Calculated properties

Si_As in Ta4InC2As (space group P-6m2) (1 in 4) was studied in r2SCAN+SOC, where its density of states within about 0.4 eV of the Fermi level equals 0.363 states/eV per atom.

Ta2Nb2MoP5 (space group P-6m2) was studied in r2SCAN+SOC, where its density of states within about 0.4 eV of the Fermi level equals 0.287 states/eV per atom.

Within r2SCAN+rVV10, Rh2PdSb (space group I4/mmm) is found to have a density of states within about 0.4 eV of the Fermi level of 0.895 states/eV per atom.

Mo_V (site 4 of 4) in Ba8V7O22 (space group R-3m) (1 in 7) was studied in DFT (r2SCAN), where its density of states within about 0.4 eV of the Fermi level equals 0.288 states/eV per atom, its spin polarisation near the Fermi level equals 87.50 %, its net spin moment of the cell equals 8 μB and its largest spin moment on one atom equals 1.768 μB.

Within r2SCAN+SOC, Zn substituting for Pt in Pt4Ag5 (space group I4/mmm) (1 in 12) is found to have a density of states within about 0.4 eV of the Fermi level of 0.500 states/eV per atom.

MgCu2SnTe4 (space group P-42m) was studied in hybrid DFT (HSE06) (remark: doubtful: the average over energy may be far from the value at the Fermi level itself, and can even change the other way), where its density of states within about 0.4 eV of the Fermi level equals 0.092 states/eV per atom.

Within r2SCAN+D3(BJ), neutral Vac_C (next to 6 Ti) in Ti2MoC2Si (space group P63mc) (48-atom cell) is found to have a density of states within about 0.4 eV of the Fermi level of 0.337 states/eV per atom.

Within GFN1-xTB (tight binding), neutral Vac_Si (site 2 of 6) in SnSi6C (space group P3m1) (32-atom cell) is found to have a density of states within about 0.4 eV of the Fermi level of 0.412 states/eV per atom.

Within DFT (r2SCAN), NbCo7 (space group Fm-3m) is found to have a density of states within about 0.4 eV of the Fermi level of 0.802 states/eV per atom, a spin polarisation near the Fermi level of -61.79 % and a largest spin moment on one atom of 2.080 μB.

Si_P (8-fold site) in monoclinic WP2 (1 in 24) was studied in optB88-vdW, where its density of states within about 0.4 eV of the Fermi level equals 0.337 states/eV per atom.

Within DFT (LDA), O substituting for N (site 2 of 4) in Ta3Nb4C3N4 (space group P3m1) (25% O) is found to have a density of states within about 0.4 eV of the Fermi level of 0.367 states/eV per atom.

Within HISS, Zr6AuSn (space group Pm-3) is found to have a density of states within about 0.4 eV of the Fermi level of 0.603 states/eV per atom.

Neutral W_Cu (14-fold site) in WRuCu2Al6 (space group Amm2) (30-atom cell) was studied in DFT (r2SCAN), where its density of states within about 0.4 eV of the Fermi level equals 0.382 states/eV per atom.

Within DFT-PBEsol, neutral Ge_Si in CaIr2SiGe (space group P4/nmm) (30-atom cell) is found to have a density of states within about 0.4 eV of the Fermi level of 0.438 states/eV per atom.

Within DFT-PBEsol, neutral Vac_Zr (site 3 of 3) in Zr2S3 (space group P-31c) (40-atom cell) is found to have a density of states within about 0.4 eV of the Fermi level of 0.393 states/eV per atom.

Fe_Ir in ZrIrCoZn (space group F-43m) (1 in 8) was studied in DFT-PBEsol, where its density of states within about 0.4 eV of the Fermi level equals 0.449 states/eV per atom.

Neutral Vac_Mg in Ba2Mg3Ag (space group R-3m) (24-atom cell) was studied in TASK, where its density of states within about 0.4 eV of the Fermi level equals 0.722 states/eV per atom.

TiAlCl6 (space group R-3) was studied in r2SCAN-L, where its density of states within about 0.4 eV of the Fermi level equals 0.356 states/eV per atom, its spin polarisation near the Fermi level equals 99.86 % and its largest spin moment on one atom equals 0.882 μB.

Within DFT (r2SCAN), TiTa2Ru6Al3 (space group P-3m1) is found to have a density of states within about 0.4 eV of the Fermi level of 0.470 states/eV per atom.

Bi substituting for Si (site 4 of 7) in Si7C3 (space group Cm) (1 in 21) was studied in GFN1-xTB (tight binding), where its density of states within about 0.4 eV of the Fermi level equals 0.154 states/eV per atom.

Pd6Sb2P (space group P31m) was studied in r2SCAN+rVV10, where its density of states within about 0.4 eV of the Fermi level equals 0.521 states/eV per atom.

Within rVV10, ordered SnS1.5Te0.5 (space group P3m1) is found to have a density of states within about 0.4 eV of the Fermi level of 0.324 states/eV per atom.

Within DFT (r2SCAN), Pd_Au in Ba2MgAu6Si (space group R-3m) (1 in 18) is found to have a density of states within about 0.4 eV of the Fermi level of 0.392 states/eV per atom.

Al substituting for As in Pd7ZnAs2Te2 (space group I4/mmm) (1 in 4) was studied in DFT-PBEsol, where its density of states within about 0.4 eV of the Fermi level equals 0.473 states/eV per atom.